{"compound": "monoclinic SnTiS4", "space_group": "C2/m", "system": "ultrathin sheet, N = 2 layers", "method": "r2SCAN+rVV10", "EA [eV]": 6.43}
{"compound": "monoclinic ZnMg5O6 (100)", "space_group": "C2/m", "system": "12.8 Å slab", "method": "GGA-PBE", "EA [eV]": 2.00}
{"compound": "CdTe", "system": "slab model of the (110) surface, approx. thickness 14 Å, S instead of the outermost Te", "method": "optB88-vdW", "EA [eV]": 4.49}
{"compound": "orthorhombic GeSi3O8 (010)", "space_group": "Cmmm", "system": "9.1 Å slab", "method": "PBEsol+D3(BJ)", "EA [eV]": 5.64}
{"compound": "trigonal GaCuS2 (11-20)", "space_group": "P3m1", "system": "7.5 Å slab", "method": "GGA-PBEsol", "EA [eV]": 4.18}
{"compound": "monoclinic ZrHf2S6", "space_group": "C2/m", "system": "ultrathin sheet, N = 2 layers", "method": "PBE+D3(BJ)", "EA [eV]": 5.28}
{"compound": "W4S3O5", "system": "neutral O vacancy (site 3 of 4) in a sheet, supercell size: 36 atoms", "method": "GGA-PBEsol", "remark": "doubtful", "EA [eV]": 4.31}
{"compound": "hexagonal MgCsCl3 (11-20)", "space_group": "P63/mmc", "system": "11.2 Å slab", "method": "GGA-PBE", "EA [eV]": 2.19}
{"compound": "PtSSe", "system": "ultrathin sheet", "method": "GGA-PBE", "remark": "doubtful", "EA [eV]": 4.55}
{"compound": "ferroelectric NaNO2 (110)", "system": "8.9 Å slab", "method": "r²SCAN", "EA [eV]": 3.14}
{"compound": "YSc4N5", "space_group": "C2/m", "system": "(100) surface, 14.1 Å film", "method": "revPBE", "EA [eV]": 2.99}
{"compound": "Ta2O5", "space_group": "Pmmn", "system": "(010) surface, 19.7 Å film", "method": "r²SCAN", "EA [eV]": 4.50, "experiment": "Ta2O5 (phase not stated): electron affinity 3.3 eV"}